Computed values

Q: What does DFT-HSE06 give for TaRh7 [Fm-3m]?
A: The mean atomic volume is 13.9 Å³/atom.

Q: What does PET-OMat-S (machine-learned potential) give for ordered In0.6Al0.4P0.8Sb0.2 [No. 44]?
A: The mean atomic volume is 25.8 Å³/atom.

Q: What does DFT-HSE06 give for ordered GaSb0.25As0.75 [No. 8]?
A: The mean atomic volume is 24.4 Å³/atom.

Task: estimate the DFT-HSE06 result for Ca2AuZn2 [Immm].
Answer: mean atomic volume 23.3 Å³/atom